DFT results

1. α-cristobalite SiO2(101) with 4.9 single silanols per nm², band of the bend of OH bonded to Si (the 3rd highest in wavenumber of 3 such; 3 modes per cell) at the reacting site before the step Hf-O-H* + ZrCl4 → Hf-O-ZrCl3* + HCl (earlier: HfCl4 binds at O-H and loses Cl as HCl, then H2O replaces the grafted group's Cl with OH, releasing HCl (three times)), 1.6 nm² cell: r2SCAN+rVV10 (remark: such values missed their lab check in r2SCAN+rVV10; less sure, as it couples to atoms that were held) intensity-weighted mean harmonic frequency 894 cm⁻¹, harmonic band position after H → D exchange 649 cm⁻¹
2. monoclinic hafnium oxide in P2$_1$/c, monoclinic, point defect $\mathrm{C_{i}}$, charge +1, C1 symmetry, local vibrational mode: the highest of 2: r2SCAN (remark: its lab check passed, but had no case like this) harmonic vibrational wavenumber 1013 cm⁻¹, harmonic LVM frequency (defect carbon as ¹³C instead of ¹²C) 986 cm⁻¹
3. β-Si$_3$N$_4$(0001) covered with NH$_2$ (6.0 nm⁻²) and NH (6.0 nm⁻²), band of the symmetric N-H stretch of weakly hydrogen-bonded NH2 bonded to Si (2 modes per cell) at the reacting site before the step N-H* + SiH3(NiPr2) → N-SiH3* + HNiPr2, cell area 1.5 nm²: PBEsol (remark: such values missed their lab check in r2SCAN+rVV10) intensity-weighted mean harmonic frequency 3368 cm⁻¹
4. silicon, ($\mathrm{Ge_{Si}}$ + $\mathrm{H_{i}}$) complex, charge -1, C3v symmetry, local vibrational mode: the highest of 2, mainly a stretch of Si-H: RPBE at r2SCAN's lattice (remark: rough, as the stretch pulls hard on its neighbours) vibrational wavenumber in the harmonic approximation using a cell with 64 sites and a single k point 1260 cm⁻¹
5. bixbyite In2O3 in Ia-3, C on O's site next to interstitial H, charge +1, C1 symmetry, local vibrational mode: the highest of 6, mainly a stretch of C-H: r2SCAN harmonic vibrational wavenumber 2849 cm⁻¹, ω$_{harm}$ (defect H → D) 2085 cm⁻¹, harmonic LVM frequency (defect carbon as ¹³C instead of ¹²C) 2841 cm⁻¹
6. Ge(100)-(2×1) with coadsorbed OH and H (one pair per dimer, all OH along one edge of the dimer row), band of the rock of CH2 bonded to C and N (mixed with the rock of CH3 bonded to C; rock of CH3 bonded to N; the higher in wavenumber of 2 such; 2 modes per cell) at the reacting site after the step O-H* + Hf(NEtMe)4 → O-Hf(NEtMe)3* + HNEtMe, cell area 1.3 nm²: rev-vdW-DF2 (remark: the product may have lower forms) intensity-weighted mean harmonic frequency 1128 cm⁻¹
7. pristine Ru(0001), band of the in-plane vibration of H bonded to three Ru (2 modes per cell) at the reacting site before the step F* + H* → HF (earlier: HF dissociates at a bond to H), cell area 1.0 nm²: PBEsol (remark: such values missed their lab check in r2SCAN+rVV10) intensity-weighted mean harmonic frequency 822 cm⁻¹
8. monoclinic zirconia, ($\mathrm{Ca_{Zr}}$ + $\mathrm{H_{i}}$) complex, charge -1, C1 symmetry, local vibrational mode: the highest of 2, mainly a stretch of O-H: RPBE at r2SCAN's lattice (remark: rough, as the stretch pulls hard on its neighbours) harmonic vibrational wavenumber 3094 cm⁻¹